Within PBEsol ΔSCF on r2SCAN+rVV10 geometries, a C atom (in C9H17N2O3Zr; bonded to H, O and 2 C; one of 2 alike) of the adsorbed product of the step O-Zr(C5H5)(NMe2)2* + O3 → O-Zr(NMe2)2(C5H5O3)* (earlier: ZrCp(NMe2)3 binds at O-H and loses NMe2 as HNMe2) on SiO2(101) (α-cristobalite, single SiOH: 4.9 nm⁻²) (adsorbate coverage of 0.61 per nm²) (remark: not checked against measurements; the product may have lower forms) is found to have a core-level C 1s binding-energy shift (relative to C bonded to H, 2 C and Zr in gaseous ZrCp(NMe2)3) of 2.45 eV.
Within HSE06 ΔSCF on r2SCAN+rVV10 geometries, a C atom (bonded to H and 3 F) of intact adsorbed CHF3 on clean m-HfO2(001) (adsorbate coverage of 0.95 per nm²) (remark: not checked against measurements; the surface is metastable, as it has a lower form; a bond of the surface opens; less sure, as electrons probably drifted into a level that the hole pulls down) is found to have a core-level C 1s binding-energy shift (relative to C bonded to H and 3 F in gaseous CHF3) of 0.15 eV.
Within HSE06 ΔSCF on r2SCAN+rVV10 geometries, a C atom (in a molecule with no bond to the surface; bonded to 3 H and C; one of 2 alike) of intact adsorbed tricarbonyl(2,3-dimethylbutadiene)ruthenium on OH-terminated amorphous Al2O3 (7.2 OH nm⁻²) (adsorbate coverage of 0.90 per nm²) (remark: not checked against measurements; one small patch, and a learned potential made the glass; the surface is metastable, as it has a lower form) is found to have a core-level C 1s binding-energy shift (relative to C bonded to 3 H and C in gaseous Ru(dmbd)(CO)3) of -0.56 eV.
Within PBEsol ΔSCF on r2SCAN+rVV10 geometries, a C atom (bonded to 3 H and N; C-N 1.45 Å; one of 7 alike) of intact adsorbed Zr(NMe2)4 on non-crystalline Si3N4 functionalized with NH2 at 4.3 groups/nm² and NH at 4.3 groups/nm² (adsorbate coverage of 0.86 per nm²) (remark: not checked against measurements; one small patch, and a learned potential made the glass; the surface is metastable, as it has a lower form; partly dissociated, with a bond stretched by over 18%; a bond of the surface opens) is found to have a core-level C 1s binding-energy shift (relative to C bonded to 3 H and N in gaseous Zr(NMe2)4, a mean over 8 such atoms) of -0.79 eV.
A C atom (in C9H15Pt; bonded to H, 2 C and Pt, and to Ru of the surface; C-C 1.46 to 1.48 Å, C-Pt 2.42 Å, C-surface Ru 2.24 Å; one of 2 alike) of the adsorbed product of the step Pt(MeCp)Me3 → C9H15Pt* + H* (Pt(MeCp)Me3 dissociates at a C-H bond of the ring's methyl) on pristine Ru(0001) (adsorbate coverage of 0.99 per nm²) was studied in RPBE ΔSCF on r2SCAN+rVV10 geometries (remark: not checked against measurements; the product may have lower forms), where its core-level C 1s binding-energy shift (relative to C bonded to H, 2 C and Pt in gaseous Pt(MeCp)Me3, C-C 1.43 Å, C-Pt 2.33 Å, after adding the adsorbate-free surface's work function) equals -0.40 eV.
A C atom (bonded to H and 2 C, and to Zr of the surface; one of 3 alike) of intact adsorbed MgCp2 on clean m-ZrO2(-111) (adsorbate coverage of 0.75 per nm²) was studied in PBEsol ΔSCF on r2SCAN+rVV10 geometries (remark: not checked against measurements; partly dissociated, with a bond stretched by over 18%), where its core-level C 1s binding-energy shift (relative to C bonded to H, 2 C and Mg in gaseous MgCp2) equals -1.02 eV.